HSE06 run on Rb5UTe5 (space group C2/m) finished: theoretical energy band gap = 1.08 eV
r2SCAN run on FePt4 (space group C2) finished: magnetic moment per atom = 0.98 μ_B/atom